Simulation summary

[ωB97M-V//ωB97X-D3(BJ)] gas-phase dissociative ionization e⁻ + AlCl2(OPh) → AlCl(OPh) + Cl⁺ + 2 e⁻ (remark: not checked against measurements): thermochemical threshold energy at 0 K = 18.08 eV
[r2SCAN meta-GGA] S substituting for Si at the coincidence interface of Si-terminated NiSi2(111) with Si-terminated 3C-SiC(111), most stable site, one solute atom per 1.13 nm², matched at 9:13 surface cells, rotated by 13.9°, SiC strained by 2.9% and 2.9% (remark: an idealized interface, with no sites tried inside the SiC): shortest S-Si distance from the solute = 2.15 Å, shortest S-Ni distance from the solute = 2.20 Å, shortest S-C distance from the solute = 2.90 Å, Bader charge of the S solute = -1.07 e, Voronoi volume of the S solute = 15.7 Å³
[r2SCAN with semicore states] amorphous In-Ga-Zn oxide (In:Ga:Zn = 1:3:2), O atom (bonded to 2 Ga and 1 Zn at 1.83 to 2.21 Å), defect-free, quenched sample 2 (remark: such values missed their lab check; a learned potential made the glass): quadrupole coupling C_Q of ¹⁷O = 4.46 MHz
[optB88-vdW//rev-vdW-DF2] IrH(PF3)4 on P/Ir(111) at an P precoverage of 5.0 atoms/nm², periodic surface cell of 1.61 square nanometres (remark: the same calculation in rev-vdW-DF2 missed its lab check on clean surfaces; an adsorbed state may be short-lived): change in adsorption energy from the clean surface (positive if weaker) = 0.08 eV